Simulation summary

trigonal Ba2PdSn6 in P-3m1 / the bands' velocities (r2SCAN, with PBEsol's spin-orbit correction) / ω_p (r2SCAN + SOC correction, if any) 3.68 eV
monoclinic HfZrC in C2/m / the bands' velocities (r2SCAN, with PBEsol's spin-orbit correction) / ω_p (r2SCAN + SOC correction, if any) 3.85 eV
trigonal Sn2Te3 in P-3m1 / the bands' velocities (r2SCAN, with PBEsol's spin-orbit correction) / ω_p (r2SCAN + SOC correction, if any) 3.54 eV
orthorhombic Th2Cu5Al5 in Pmmm / the bands' velocities (r2SCAN, with PBEsol's spin-orbit correction) / ω_p (r2SCAN + SOC correction, if any) 3.62 eV
orthorhombic Ba2PtGe3 in Fmmm / the bands' velocities (r2SCAN, with PBEsol's spin-orbit correction) / ω_p (r2SCAN + SOC correction, if any) 2.16 eV
Ti2Ta2C3 in C2/m / the bands' velocities (r2SCAN, with PBEsol's spin-orbit correction) / ω_p (r2SCAN + SOC correction, if any) 2.53 eV